First-principles data

MgZnO2 (No. 160) | PET-OMAD-S (machine-learned potential) | shear modulus (Hill average): 42.78 GPa | Young's modulus (Hill average): 115.6 GPa | elastic constant C11: 207.3 GPa | elastic constant C12: 102.0 GPa | elastic constant C13: 82.68 GPa | elastic constant C33: 213.1 GPa
MgCdGa4O8 (F-43m), +1% uniaxial strain along [110] | AM05 | mean electron mass: 0.24 electron masses
Sn6GeC9 (No. 160) | RPBE | volume: 15.9 Å³ per atom
TaVSe5 (No. 26) | LDA | theoretical band gap: 0.00 eV
HfZr2CN2 (No. 107), +1.6% biaxial strain in the (001) plane | PBE | strain normal to the (001) plane: -0.713 %
Mo4SSeTe6 (No. 6) | MACE-MPA-0+D3(BJ) (machine-learned potential) (remark: without LO-TO splitting) | top optical phonon: 358 cm⁻¹
AuInHf2O6 (No. 123) | SCAN | volume: 12.9 Å³ per atom
K2OsCl4Br2 (No. 44), at 0.5 GPa | MACE-MPA-0 (machine-learned potential) | volume: 28.8 Å³ per atom
TiWCN (No. 160) | SevenNet-0 (machine-learned potential) (remark: doubtful: it relaxed to a cell whose proportions differ from the given one's by over 8%) | volume: 10.1 Å³ per atom
cubic BTO (No. 221) | HSE06 | theoretical smallest direct gap: 3.287 eV [experimental value: band gap 3.41 eV (thermal gap from high-temperature equilibrium conductivity (above 600 C), conductivity minimum vs PO2)]
CsAgCrF6 (No. 74) | PBE+U | volume: 17.8 Å³ per atom
scandium nitride (ScN) (No. 225), on the lattice of InN | HSE06 | theoretical band gap: 1.14 eV [experimental value: unstrained ScN (Fm-3m): band gap 0.9 eV]
CaGd2Se4 (No. 62) | PBE+U | lattice constant a: 13.69 Å | lattice constant b: 4.108 Å | lattice constant c: 13.92 Å
Sr2HfTiO6 (No. 25) | PET-OMat-S (machine-learned potential) | volume: 13.4 Å³ per atom
Bi2TiAlO6 (No. 123) | PBE | density of states at the Fermi level: 0.309 states/eV per atom
CdI2-type platinum diselenide, -1.5% biaxial strain in the (0001) plane | optB88-vdW (remark: doubtful: it relaxed to a cell whose proportions differ from the given one's by over 8%) | density of states within about 0.2 eV of the Fermi level: 0.131 states/eV per atom | energy relative to the unstrained cell: 4.555 meV/atom | mean in-plane stress, positive in tension: -2.287 GPa